Computed values

Gd-Zr-Au-Ga compound GdZrAu2Ga2 [P-6m2] by r2SCAN → magnitude of the Gd spin magnetic moment with spin-orbit coupling 7.19 Bohr magnetons, magnitude of the Zr spin magnetic moment with spin-orbit coupling 0.20 Bohr magnetons, net spin moment with SOC 7.81 μB per formula unit
cerium manganese iodide (CeMnI6) [P-31m] by r2SCAN+U+rVV10 → onset of opposite-spin states below the top of the valence band 0.02 eV, opposite-spin conduction band edge above the CBM 0.06 eV